| Formula | Space group | Method | Remark | Result |
|---|---|---|---|---|
| In2 Pb1 S2 Te2 | R3m | r2SCAN+rVV10 | - | average DOS within approximately ±0.2 eV of the Fermi level 0.573 states/eV per atom |
| In2PAs | P-4m2 | PBE+rVV10L | doubtful | C44 32.77 GPa; Poisson's ratio (Voigt–Reuss–Hill average) 0.315; hardness (Vickers, empirical estimate) 3.566 GPa; longitudinal wave speed cL in a polycrystal 4.163 km s⁻¹; speed of sound (shear waves, polycrystal) 2.163 km s⁻¹; Debye temperature from elastic constants 238.5 K |